First-principles data

With DD-RSH-CAM, we obtain for Br on the N site (Br_N) in 2H-aluminium nitride (remark: this charge state isn't settled) a d_min(Br–Al), q = +2 of 2.34 Å, a distance of the Br atom from the lattice site, charge +2 of 0.11 Å, a d_min(Br–Al), q = 0 of 2.35 Å, a distance of the Br atom from the lattice site, charge 0 of 0.12 Å, a d_min(Br–Al), q = -1 of 2.36 Å and a distance of the Br atom from the lattice site, charge -1 of 0.08 Å.